crystal & symmetry & case & functional & Curie temperature T$_C$ from force-theorem exchange parameters [K] \\
\hline
Fe$_8$P & #148 & transition: Curie & PBE force theorem, Monte Carlo & 1164 \\